First-principles data

An O atom (neighbours Ga at 1.80 Å (which has 3 O), In at 2.16 Å (5 O), In at 2.18 Å (6 O); 2.92 Å from the defect) at an O vacancy (charge +1; the missing O was bonded to 2 In and 1 Ga; nearest metals Ga at 1.7 Å, In at 1.9 Å, In at 2.4 Å, Zn at 3.2 Å and Zn at 3.3 Å) in non-crystalline InGaZnO4 formed by cooling at 3 kelvin per picosecond was studied in LAK on r2SCAN geometries (remark: a learned potential made the glass; this form is never the stable one in HSE06), where its s-projected atomic spin population (PAW sphere) equals 0.005 electrons and its p-orbital spin population in the atom's PAW sphere equals 0.065 electrons.